Simulation summary

According to GGA-PBEsol, cubic CoRuBa₂O₆ in Fm-3m has an electronic DOS in a window of about ±0.2 eV centered on the Fermi energy of 0.870 states/eV per atom, a spin polarization near the Fermi level of 18.19 % and a largest local spin magnetic moment μ_spin of 2.708 μ_B. According to GGA-PBEsol, rhombohedral InSc₂S in R3m has an electronic DOS in a window of about ±0.2 eV centered on the Fermi energy of 0.543 states/eV per atom and an average electron speed at the Fermi level of 3.606 10⁵ m/s. At the GGA-PBEsol level, Lu2NiIrAl4 in Amm2 (+3% biaxial strain in the (010) plane) shows an electronic DOS in a window of about ±0.2 eV centered on the Fermi energy of 0.516 states/eV per atom, an E(ε) − E(0) of 13.06 meV per atom and a mean biaxial stress (tension positive) of 3.668 GPa. At the GGA-PBEsol level, cubic TlCoRhTi in F-43m shows an electronic DOS in a window of about ±0.2 eV centered on the Fermi energy of 0.550 states/eV per atom, an average electron speed at the Fermi level of 3.027 10⁵ m/s, a spin polarization near the Fermi level of 49.12 %, a G_VRH of 44.40 GPa, a Hill-averaged Young's modulus of 123.1 GPa and an elastic stiffness coefficient c11 of 212.5 GPa. According to TM, trigonal MoV₂O₆ in P-31m ((0001) in-plane biaxial strain of +3.6%) has an electronic DOS in a window of about ±0.2 eV centered on the Fermi energy of 0.345 states/eV per atom, a spin polarization near the Fermi level of 99.09 % and a largest local spin magnetic moment μ_spin of 1.437 μ_B. At the PBEsol+D3(BJ) level, cubic In₂Ca₆O in Fm-3m ((110) in-plane biaxial strain of +2%) shows an electronic DOS in a window of about ±0.2 eV centered on the Fermi energy of 1.051 states/eV per atom. According to r2SCAN-L, rhombohedral Sb₂Te₃ in R-3m (remark: doubtful) has an electronic DOS in a window of about ±0.2 eV centered on the Fermi energy of 0.301 states/eV per atom. According to HSE, Mg4PdHg2 in R-3m has an electronic DOS in a window of about ±0.2 eV centered on the Fermi energy of 0.277 states/eV per atom.